DFT results

Compound; Space group; Method; Remark; Magnetic moment [μB per atom]
NaSiBO4; I-4; r2SCAN+rVV10; -; 0.0
rubidium niobium oxide (Rb5Nb12O32); P2/m; r²SCAN; -; 0.0
mercury platinum sulfide (HgPtS2); P21/c; r2SCAN+rVV10; -; 0.0
CuAl3SnAs4Se; P1; r2SCANh; -; 0.0
copper indium selenide (Cu5In17Se28); P1; r2SCAN+rVV10; -; 0.0
Sc-Rh-Bi compound Sc2Rh3Bi2; I4/mmm; r²SCAN; -; 0.0
stannite Cu2CdSnSe4; I-42m; r2SCAN+rVV10; -; 0.0
yttrium nickel oxide (YNiO3); R-3; r2SCAN+U; -; 0.2
Cr2Mn2SiB4; Immm; r²SCAN; the magnetic order is undecided; 0.5
lanthanum aluminum carbide (La3AlC); Pm-3m; r2SCAN+rVV10; -; 0.0
CaLaPd2; Pmc21; r²SCAN; -; 0.0
(NH4)2C2O4·H2O; P21212; r2SCAN+rVV10; -; 0.0